hafnium dioxide (space group Pbcn, #60) by DFT (PBEsol) (remark: doubtful: two programs disagree under PBEsol) -> mean κ_lat (T = 300 K) 10.59 W/m·K, average lattice thermal conductivity of the isotopically pure crystal at room temperature 10.62 W/m·K [observed: HfO2 (phase not stated): thermal conductivity = 1.1 W/(m K) (298 K)]
ordered K₀.₅Na₀.₅ZnAs (space group P-3m1, #164) by PET-OMAD-S+D3(BJ) (machine-learned potential) -> c44 21.09 GPa, Poisson's ratio from the Hill-averaged bulk and shear moduli 0.205, polycrystalline longitudinal sound velocity 4.308 km/s, speed of sound (shear waves, polycrystal) 2.623 km/s, Debye temperature derived from elastic moduli 308.1 K
BeLi2Br4 (space group I-42m) by HSE06 hybrid DFT -> calculated E_g 6.32 eV
Mn₃Nb₂Sc (space group P4/mmm, #123) by HSE12s (remark: doubtful: the run may have ended in a false, metastable or unconverged electronic or spin state) -> min. optical phonon freq. at Γ (imag. as negative) -76.89 1/cm
MgCa₄Se₅ (space group R-3m, #166) by PET-OMAD-S (machine-learned potential) (remark: without LO-TO splitting) -> maximum zone-center phonon frequency (no LO-TO splitting) 282 1/cm
Na₂TeI₆ (space group P-31m, #162), lattice fixed to that of Ag₂TeI₆ by rVV10 (remark: without LO-TO splitting) -> maximum zone-center phonon frequency (no LO-TO splitting) 181 1/cm
hexagonal tantalum diboride by DFT-LDA -> ΔE_f -0.71 eV per atom [observed: formation enthalpy = -50 kcal/mol (298 K)]
In₂S₂Se (space group I4₁md, #109) by PET-MAD-S 1.6 (machine-learned potential) (remark: without LO-TO splitting) -> maximum zone-center phonon frequency (no LO-TO splitting) 343 1/cm
GaPtMo₆ (space group Pm-3, #200) by r2SCAN meta-GGA (remark: doubtful) -> density of states within about 0.2 eV of the Fermi energy 0.651 states/eV per atom
ordered Hf₂In₀.₅Ga₀.₅O (space group P-6m2, #187) by r2SCAN meta-GGA -> density of states within about 0.2 eV of the Fermi energy 0.529 states/eV per atom
Hf₂N₂O (space group C2/m, #12) by PBEsol0 (remark: without LO-TO splitting) -> maximum zone-center phonon frequency (no LO-TO splitting) 709 1/cm
Pr2AlNiO6 (space group R-3) by optB88-vdW+U+SOC -> largest single-site spin moment (m_max) 1.860 Bohr magnetons, maximum absolute local orbital moment 0.415 Bohr magnetons
Cd₂Mg₂CsAs₃ (space group P4mm, #99) by DFT (PBEsol) -> B_0 30 GPa
KIBr₂ (space group P6₃/mmc, #194) by r2SCAN meta-GGA -> static k value 5.8
Sc2Cu3Zn (space group P-3m1) by rev-vdW-DF2 (remark: doubtful: it includes the strain energy of another functional's geometry) -> ΔE_f -0.28 eV per atom
indium(III) phosphide, (110) biaxial strain, ε = -1% by r2SCAN meta-GGA -> elastic strain energy 2.175 meV per atom, mean in-plane stress (negative in compression) -1.363 GPa
SiTiN2O (space group I4mm) by AM05 -> min. optical phonon freq. at Γ (imag. as negative) 230.4 1/cm
delafossite AgInO2 (space group R-3m), +2% uniaxial strain along [11-20] by SOGGA -> elastic strain energy 2.174 meV per atom, applied uniaxial stress (σ > 0 for tension) 2.476 GPa
AgBaNaGeSe₄ (space group I-4, #82) by DFT (PBEsol) -> average volume per atom 26.8 Å³/atom
ordered K₀.₅Li₀.₅F (space group C2/m, #12) by AFQMC -> E_coh 4.021 eV per atom
Hf3ZrO8 (space group P-4m2) by r2SCAN meta-GGA (remark: without LO-TO splitting) -> maximum zone-center phonon frequency (no LO-TO splitting) 672 1/cm
barium carbodiimide (space group R-3m, #166), (0001) biaxial strain, ε = +0.5% by r2SCAN meta-GGA -> calculated smallest direct gap 4.179 eV
La₃O₄Cl (space group P4/mmm, #123) by r2SCAN meta-GGA -> average volume per atom 19.5 Å³/atom
InGaN2 (space group P-4m2), +2% biaxial strain in the (100) plane, other dimensions held by GFN1-xTB (tight binding) -> elastic strain energy 7.145 meV per atom, mean in-plane stress (negative in compression) 3.735 GPa
ordered K₂RbAu₂Br₀.₅Cl₀.₅ (space group I-4m2, #119) by PBEsol+D3(BJ) (remark: doubtful: it includes the strain energy of another functional's geometry) -> mixing energy relative to Rb₆Au₄BrCl and K₆Au₄BrCl in the I4/mmm structure 1.392 meV per atom
Zn₂AgAu₂Ba (space group P-3m1, #164) by WC -> average volume per atom 21.5 Å³/atom
GaCuPdIr (space group F-43m, #216), at 5 GPa by HSE06 hybrid DFT -> density of states within about 0.2 eV of the Fermi energy 0.252 states/eV per atom, avg. Fermi velocity v_F 7.597 10⁵ m/s
Ca2BiInS5 (space group Cmc21) by vdW-DF-cx (remark: doubtful: it includes the strain energy of another functional's geometry) -> ΔE_f -1.31 eV per atom
dry ice (carbon dioxide) by rVV10 -> min. optical phonon freq. at Γ (imag. as negative) 73.05 1/cm
CdRb₂GeSe₄ (space group I-42m, #121) by PET-OMat-S (machine-learned potential) -> ΔE_f -0.80 eV per atom
AuCaSi (space group Pmma, #51) by PET-OMAD-S (machine-learned potential) -> B_0 69 GPa
MgCu₂Sr₂O₂Se₂ (space group I4/mmm, #139) by DFT (PBEsol) -> ΔE_f -1.72 eV per atom